DFT results

formula  space group  case  method  remark  atomic volume [Å3/atom]
Ga2PtPdLa2N2  P21/m  -  DFT-PBEsol  -  17.2
AlGa6P6As  R3m  under 3 GPa  SevenNet-0+D3(BJ) (machine-learned potential)  -  19.8
PbCr2O5  P21/m  -  CHGNet 0.3.0 (machine-learned potential)  not the ground state  14.1
O (oxygen)  I4/mmm  P = 4 GPa, initial symmetry Fmmm  r²SCAN+rVV10  doubtful: the cell's symmetry or starting geometry may have kept it from a lower structure  9.3
CrTe3Se8  P-3m1  -  r²SCAN+rVV10  -  25.8
Cu8Ta  I4/mmm  -  DFT-r2SCAN  -  12.4
GaTiAg2O4  C2/m  -  MACE-MPA-0 (machine-learned potential)  -  12.6
AlBN2  Pmm2  -  r²SCAN+rVV10  -  10.7
Zr6LuSc  P-6m2  -  DFT-r2SCAN  -  24.1
CoRh3Ru4  Pm  (001) plane strained biaxially by -0.8%  MACE-MPA-0 (machine-learned potential)  -  13.5
CoSr2AsO6  I4/m  -  DFT-PBEsol  not the ground state  11.2
Sc4GeSe3  Pmmm  -  DFT-r2SCAN  -  20.7